Q: What does PBEsol give for a (010)-oriented orthorhombic Co2Fe2Mn surface (Fmmm, #69) (7.9 Å thick film) (remark: doubtful)?
A: The calculated band gap is 0.00 eV.